First-principles data

| Crystal | Space group | System | Functional | Remark | Result |
|---|---|---|---|---|---|
| Pd (001) surface | - | t_film = 15.5 Å | DFT-PBE | - | density of electronic states g(E) within roughly 0.2 eV on either side of the Fermi level 2.161 states/eV per atom |
| HfTaN2 (hafnium tantalum nitride) | P-6m2, No. 187 | - | DFT-PBE | - | density of electronic states g(E) within roughly 0.2 eV on either side of the Fermi level 0.332 states/eV per atom; average Fermi velocity 4.815 10⁵ m/s |
| SnMoS4 (tin molybdenum sulfide) | Cm, No. 8 | - | optB88-vdW | - | density of electronic states g(E) within roughly 0.2 eV on either side of the Fermi level 0.336 states/eV per atom |
| V2CB (110) surface | P4/mmm, No. 123 | t_film = 4.2 Å | DFT-PBE | - | density of electronic states g(E) within roughly 0.2 eV on either side of the Fermi level 0.608 states/eV per atom |
| TiTaNbC3 (titanium tantalum niobium carbide) | P3m1, No. 156 | (11-20) face, t_film = 4.6 Å | DFT-PBE | - | density of electronic states g(E) within roughly 0.2 eV on either side of the Fermi level 0.578 states/eV per atom |
| PdSe2 | Pa-3 | (100) surface, 9.3 Å film | DFT-r2SCAN | - | density of electronic states g(E) within roughly 0.2 eV on either side of the Fermi level 0.395 states/eV per atom |
| NiFe intermetallic | - | thin film exposing the (001) face, approximately 9 Å in thickness, {10-10}-oriented with respect to the parent hexagonal axes | LDA (VWN) | - | density of electronic states g(E) within roughly 0.2 eV on either side of the Fermi level 0.800 states/eV per atom; electron spin polarization in an energy window around E_F -50.62 %; maximum local spin moment 2.761 Bohr magnetons |
| ordered TiCl1.5Br1.5 | R3, No. 146 | nanosheet, thickness of 2 layers | PBE+D3(BJ) | - | density of electronic states g(E) within roughly 0.2 eV on either side of the Fermi level 0.725 states/eV per atom; electron spin polarization in an energy window around E_F 99.99 %; maximum local spin moment 0.784 Bohr magnetons |
| ordered NbAs0.5P0.5 (010) surface | Imm2, No. 44 | t_film = 5.1 Å | DFT-PBEsol | - | density of electronic states g(E) within roughly 0.2 eV on either side of the Fermi level 0.973 states/eV per atom |
| In2Te3 (indium telluride) | R-3m, No. 166 | nanosheet, 1 monolayer | PBE+D3 | - | density of electronic states g(E) within roughly 0.2 eV on either side of the Fermi level 0.393 states/eV per atom |
| B33 NiZr | Cmcm, No. 63 | - | DFT-PBEsol | - | density of electronic states g(E) within roughly 0.2 eV on either side of the Fermi level 0.715 states/eV per atom; average Fermi velocity 3.142 10⁵ m/s |
| MgIn5 intermetallic | P-62m, No. 189 | - | AM05 | - | density of electronic states g(E) within roughly 0.2 eV on either side of the Fermi level 0.492 states/eV per atom |
| bcc Ta (110) surface | - | t_film = 4.6 Å | DFT-PBE | - | density of electronic states g(E) within roughly 0.2 eV on either side of the Fermi level 1.489 states/eV per atom |
| Sc2Ta2GaAs | F222 | - | DFT-PBE | doubtful | density of electronic states g(E) within roughly 0.2 eV on either side of the Fermi level 0.379 states/eV per atom |
| MoFeP (molybdenum iron phosphide) | Pnma, No. 62 | (010) face, t_film = 3.6 Å | optB88-vdW | doubtful | density of electronic states g(E) within roughly 0.2 eV on either side of the Fermi level 1.033 states/eV per atom |
| NbSSe | P-3m1, No. 164 | - | PBE+D3(BJ) | - | density of electronic states g(E) within roughly 0.2 eV on either side of the Fermi level 0.884 states/eV per atom |
| CaMg intermetallic | R-3m, No. 166 | - | AM05 | - | density of electronic states g(E) within roughly 0.2 eV on either side of the Fermi level 1.014 states/eV per atom; average Fermi velocity 4.848 10⁵ m/s |
| epsilon-Ti2N | P42/mnm | - | DFT-r2SCAN | - | density of electronic states g(E) within roughly 0.2 eV on either side of the Fermi level 0.449 states/eV per atom |
| Nb3W intermetallic | Fm-3m, No. 225 | - | DFT-PBE | - | density of electronic states g(E) within roughly 0.2 eV on either side of the Fermi level 1.101 states/eV per atom; average Fermi velocity 5.708 10⁵ m/s |
| YAlSi (yttrium aluminum silicide) | Cmcm, No. 63 | (110) face, t_film = 3.7 Å | DFT-PBEsol | - | density of electronic states g(E) within roughly 0.2 eV on either side of the Fermi level 0.793 states/eV per atom |
| ordered PdSn0.5Ge0.5 (100) surface | Pmn2_1, No. 31 | t_film = 5.3 Å | DFT-PBEsol | doubtful | density of electronic states g(E) within roughly 0.2 eV on either side of the Fermi level 0.450 states/eV per atom |
| C54 TiSi2 (001) surface | - | t_film = 10.6 Å | DFT-PBEsol | - | density of electronic states g(E) within roughly 0.2 eV on either side of the Fermi level 0.562 states/eV per atom |
| NbW4 intermetallic | Fmmm, No. 69 | (010) face, t_film = 6.7 Å | DFT-PBE | - | density of electronic states g(E) within roughly 0.2 eV on either side of the Fermi level 0.877 states/eV per atom |
| PtNiGa2 intermetallic | P4/mmm, No. 123 | (110) face, t_film = 6.4 Å | DFT-PBEsol | doubtful | density of electronic states g(E) within roughly 0.2 eV on either side of the Fermi level 0.553 states/eV per atom |